| Compound | Symmetry | Case | Method | DOS within ~0.4 eV of E_F [states/eV per atom] |
|---|---|---|---|---|
| PtNiSi2 | Pmn21, orthorhombic | (100)-oriented surface, 5.2-Å-thick slab | DFT (PBEsol) | 0.451 |
| Mo3Re | P4/mmm | neutral Mo vacancy (next to 4 Mo and 4 Re), 32-atom cell | DFT (PBEsol) | 0.773 |
| Ru2Al3 | I4/mmm, tetragonal | mercury substituting for aluminum (HgAl) (next to 6 Al and 8 Ru), substituted fraction x = 1/15 | WC | 0.320 |
| WTaS2Se2 | P-6m2, hexagonal | - | PBE+D3(BJ) | 0.364 |